Simulation summary

HSE06 on r2SCAN geometries gives Zn2SnO4 (P4122) with Sb on 25% of the Sn sites (3.1×10²¹ cm⁻³) (periodic array of neutral dopants, at the undoped r2SCAN lattice, no spin-orbit coupling) (remark: not checked against measurements) an energy shift upon doping of the lowest component of the split valence band maximum of -0.275 eV, a spectral weight carried by the lowest component of the split valence band maximum of 22 %, a change in energy with doping of the next-to-lowest level arising from valence band edge splitting of -0.060 eV, a spectral weight carried by the second-lowest component of the split valence band maximum of 52 %, a doping-induced shift of the third-lowest level into which the valence band edge splits of 0.023 eV and a spectral weight of the third-lowest level into which the valence band edge splits of 24 %.
TASK on r2SCAN geometries gives antimony-doped P6₃mc GaN with 1.39% substitution on the nitrogen sublattice (6.1×10²⁰ dopant atoms/cm³) (neutral dopants in a periodic supercell, undoped r2SCAN lattice parameters, without SOC) (remark: not checked against measurements) an energy shift upon doping of the lowest component of the split valence band maximum of -0.087 eV, a spectral weight carried by the lowest component of the split valence band maximum of 78 %, a change in energy with doping of the next-to-lowest level arising from valence band edge splitting of 0.777 eV and a spectral weight carried by the second-lowest component of the split valence band maximum of 15 %.
HSE06 on r2SCAN geometries gives 3C-SiC (F-43m) with Pb on 3.12% of the C sites (1.5×10²¹ cm⁻³) (periodic array of neutral dopants, at the undoped r2SCAN lattice, no spin-orbit coupling) (remark: not checked against measurements; the valence band edge is ill-defined) an energy shift upon doping of the lowest component of the split valence band maximum of -0.324 eV, a spectral weight carried by the lowest component of the split valence band maximum of 75 %, a change in energy with doping of the next-to-lowest level arising from valence band edge splitting of 1.286 eV and a spectral weight carried by the second-lowest component of the split valence band maximum of 20 %.
LAK on r2SCAN geometries gives InN (P63mc) with Ge on 1.39% of the In sites (4.5×10²⁰ cm⁻³) (periodic array of neutral dopants, at the undoped r2SCAN lattice, no spin-orbit coupling) (remark: not checked against measurements) an energy shift upon doping of the lowest component of the split valence band maximum of -0.281 eV, a spectral weight carried by the lowest component of the split valence band maximum of 8 %, a change in energy with doping of the next-to-lowest level arising from valence band edge splitting of 0.003 eV and a spectral weight carried by the second-lowest component of the split valence band maximum of 89 %.